{"compound": "Co at the CSL interface of Rh(111) with two graphene layers", "system": "0.81 nm² per solute atom, 13:16 coincidence of surface unit cells, 13.9° in-plane rotation, strain in graphene of -1.6% and -1.6%", "method": "rev-vdW-DF2", "remark": "the same calculation in r2SCAN missed its lab check; an idealized interface, with no sites tried inside the graphene", "change in Griffith work of interfacial separation per solute atom (Rice-Wang, negative if embrittling), solute on the rhodium fracture surface [eV]": 0.01}
{"compound": "gallium segregated at the Mo(110)∥TiN(001) coincidence interface", "system": "one solute per 0.84 nm² of interface, lattice-matched at 12:10 surface cells with a 26.2° twist, mismatch strain of -1.9% and -4.1% taken up by TiN", "method": "RPBE", "remark": "the same calculation in r2SCAN missed its lab check; an idealized interface, with no sites tried inside the TiN; the fracture surfaces are metastable", "change in Griffith work of interfacial separation per solute atom (Rice-Wang, negative if embrittling), solute on the molybdenum fracture surface [eV]": -1.81}
{"compound": "Al solute atom at the [1-10]-axis Σ3 symmetric tilt CSL boundary on the (111) plane of bcc W", "system": "area per solute atom of 0.70 nm²", "method": "PBEsol", "remark": "only its sign in r2SCAN was checked against measurements", "ΔW_sep per solute atom (Rice-Wang), solute at the most stable site of either fracture surface, negative for embrittlement [eV]": -1.01}
{"compound": "V-doped Σ19 (116)[1-10] symmetric tilt grain boundary in bcc Mo", "system": "area per solute atom of 0.61 nm²", "method": "r2SCAN", "remark": "only its sign was checked against measurements", "ΔW_sep per solute atom (Rice-Wang), solute at the most stable site of either fracture surface, negative for embrittlement [eV]": 0.24, "change in work of separation per area, solute in the most favourable surface site on either side of the fracture [J/m2]": 0.06}
{"compound": "Ag at the Ru(0001)/N-terminated WC-type TaN(0001) coincidence interface", "system": "one solute per 1.01 nm² of interface, lattice-matched at 16:13 surface cells with a 13.9° twist, mismatch strain of 2.2% and 2.2% taken up by TaN", "method": "RPBE", "remark": "the same calculation in r2SCAN missed its lab check; an idealized interface, with no sites tried inside the TaN; the fracture surfaces are metastable", "solute-induced change in the work of separation per solute atom in the Rice-Wang model, solute on the TaN side after fracture (negative = embrittling) [eV]": -0.93}